With DFT-r2SCAN, we obtain for the (11-21) Ni6BP2 surface (P-6) an adsorption energy of H2O by r2SCAN of -0.59 eV.